DD-RSH-CAM run on InAlP2 [P-4m2], Na on In's site (remark: a further charge may be stable) finished: highest stable charge = 1 e, lowest stable charge = -2 e
r²SCAN+rVV10//rev-vdW-DF2 run on the reaction SiI3N(CH3)2* → N(CH3)2* + SiI3* on Mo/Si-terminated tetragonal MoSi2(110) (remark: not checked against measurements) finished: reaction energy (each species adsorbed separately) = -0.27 eV
r2SCAN meta-GGA run on amorphous Ga-Zn oxide (Ga:Zn = 1:2), O atom (bonded to 1 Ga and 2 Zn; 3.98 Å from the defect) at an O vacancy with one H 2.1 Å away (charge +1; as H on metal; the missing O was bonded to 3 Ga; the metals nearest to the vacant site are Ga at 1.9 Å, Ga at 2.2 Å, Ga at 2.4 Å, Zn at 2.6 Å and Zn at 2.7 Å) (remark: such values missed their lab check; a learned potential made the glass) finished: quadrupole coupling C_Q of ¹⁷O = 5.09 MHz, field-gradient asymmetry η = 0.46
r²SCAN+rVV10 run on hydroxylated hexagonal La2O3(0001) (10.0 OH nm⁻²), reaction O-Zr(C5H5)(NMe2)2* + H2O → O-Zr(C5H5)(NMe2)(OH)* + HNMe2 (co-reactant's ligand exchange; following O-H* + ZrCp(NMe2)3 → O-Zr(C5H5)(NMe2)2* + HNMe2; the grafted Zr is bonded to one O and one OH of the surface), 1.20 nm² cell finished: H-N distance at the transition state (a bond that the reaction forms) = 1.36 Å, Zr-O distance at the transition state (a bond that the reaction forms) = 3.06 Å, O-H distance at the transition state (a bond that the reaction breaks) = 1.18 Å, Zr-N distance at the transition state (a bond that the reaction breaks) = 2.33 Å, lower bound on the transition state's imaginary frequency = 702 cm-1
GGA-PBEsol run on tetragonal (P42/nmc) HfO2 with La on 12.5% of the cation sites, Si on 6.25% of the cation sites and compensating vacancies on 3.12% of the O sites, stress-free, one quasi-random Hf26La4Si2O62 cell (remark: the same calculation in r2SCAN+rVV10 missed its lab check; the tetragonal cell is distorted, and is tetragonal only on average) finished: energy relative to the polar Pca21 phase = -49.7 meV per formula unit
RPBE//rev-vdW-DF2 run on reaction 2 Ni(iPr-dad)2(g) + 9/2 [AlH(CH3)2]2(g) → Ni2Al3(s) + 6 AlH2(CH3)(g) + 12 CH3CCH(g) + 8 HCN(g) + 41/2 H2(g), iPr-dad: 1,4-diisopropyl-1,4-diazabutadiene (remark: this method missed its lab check, putting depositions too far uphill) finished: electronic reaction energy = 42.31 eV, reaction free energy with each gas at 1 bar (200 °C) = 8.05 eV, reaction free energy with each gas at 1 bar (300 °C) = 2.20 eV, reaction free energy with each gas at 1 bar (400 °C) = -3.66 eV
HSE06//r²SCAN+rVV10 run on Br/InP(110) with 4.1 Br atoms nm⁻² adsorbed on the originally clean surface, reaction HBr(g) → Br(surface) + 1/2 H2(g), 1.47 nm² cell (remark: r2SCAN+rVV10 missed its lab check on metals; a rebuilt layer, which a real surface needn't reach) finished: mean reaction energy (from zero up to this coverage) = -0.99 eV
rev-vdW-DF2 run on a 6-layer stack of WSe2 in AbA BcB CaC AbA BcB AbA stacking, sites lettered from the bottom, anions in capitals (remark: not checked against measurements) finished: lattice constant (fixed at the lone layer's) = 3.299 Å, electrostatic potential step (vacuum above minus below) = -160.0 mV, out-of-plane 2D polarization (positive upward) = -1.417 pC/m
DD-PBE0 on HSE06 geometries run on monoclinic hafnium dioxide [P2_1/c], Cd dopant on a Hf site, charge -1, spin 1/2, about C1 symmetry, nucleus: Hf with 7 O at 2.04 to 2.25 Å, 2.13 Å from the atom with the most spin (remark: this charge is never the stable one; the isotropic part lacks core polarization) finished: isotropic ¹⁷⁷Hf hyperfine coupling a = -16.9 MHz, axial ¹⁷⁷Hf hyperfine coupling b (A∥ = a + 2b) = -0.73 MHz
GGA-PBEsol run on hydroxylated α-cristobalite SiO2(101) (single silanols, 4.9 OH/nm²), band of the O-H stretch of OH bonded to Hf and Si (one mode per cell) at the reacting site after the step O-H* + Hf(OiPr)4 → O-Hf(OiPr)3* + iPrOH, 1.6 nm² cell (remark: not checked against measurements; another conformer than in r2SCAN+rVV10; the product may have lower forms; rough, from few k-points) finished: infrared intensity (per cell, summed over both in-plane directions) = 210 km/mol
HISS run on F_O in amorphous In-Ga-Zn-O (In:Ga:Zn = 2:1:2), at an O site originally bonded to Ga at 1.90 Å, In at 2.04 Å, In at 2.11 Å (remark: a learned potential made the glass; not checked against measurements; one site in one model; one of its charges may have a lower form) finished: transition level below conduction band (+1/-1) = -0.69 eV
r²SCAN on HSE06 geometries run on HZO [Pc], La-La pair (La_Hf–La_Zr), polar orthorhombic phase, Hf and Zr in alternate (001) planes, charge -1, spin 1/2, about C1 symmetry, nucleus: Hf with 7 O at 2.11 to 2.15 Å, 2.14 Å from the atom with the most spin (remark: this charge is never the stable one; the defect's images may have set the spin's place) finished: net spin on the atom (in its Voronoi cell) = -0.008 electrons
HSE06 hybrid DFT run on indium gallium zinc oxide [R3m], vanadium dopant on a Zn site, ordered model, charge +1, 2 unpaired electrons (remark: its small supercell probably lowers the symmetry) finished: on-site force constant of V (softest direction) = 16.6 eV/Å², on-site force constant of V (intermediate direction) = 24.1 eV/Å², on-site force constant of V (stiffest direction) = 24.1 eV/Å²
r²SCAN+rVV10 run on Si0.5Ge0.5(100) decorated with OH on each dimer's Si atom and H on its Ge atom, zigzag along the row, band of the Si-O stretch of OH bonded to Si (mixed with the bend of OH bonded to Si; motion of the slab's own bonds; 2 modes per cell) at the reacting site after the step O-H* + SiMe3(NMe2) → O-SiMe3* + HNMe2, 1.2 nm² cell (remark: one random arrangement of the alloy; the product may have lower forms) finished: harmonic wavenumber (intensity-weighted mean) = 809 cm-1, harmonic wavenumber with D in place of H = 763 cm-1
HSE06 hybrid DFT run on interfacial N dangling bond backed by three Ga, with F added, in SiO2 on the polar faces of Al0.25Ga0.75N, 1.1 Å into the Al0.25Ga0.75N from interface 2, the N face, (000-1), of Al0.25Ga0.75N against SiO2 (remark: one site in one model; the site was built around H, so may be tight; a lower structure may be missing; the passivant doesn't stay bonded at the defect; the defect moves or rebonds away from this site; not checked against measurements) finished: binding energy (positive if bound) relative to a free F atom (charge -1 before and after) = 1.39 eV, binding energy (positive if bound) relative to a free F atom (Fermi level at the CBM of Al0.25Ga0.75N) = 2.59 eV
HSE06 on r²SCAN geometries run on amorphous In-Ga-Zn oxide (In:Ga:Zn = 1:3:6), O atom (bonded to 1 Ga and 3 Zn; 2.83 Å from the defect) at an O vacancy (charge +2; the missing O was bonded to 1 Ga and 2 Zn; nearest metals Zn at 2.3 Å, Zn at 2.4 Å, Ga at 2.5 Å, Zn at 2.9 Å and Ga at 3.0 Å) (remark: such values missed their lab check; a learned potential made the glass) finished: quadrupole coupling C_Q of ¹⁷O = -2.70 MHz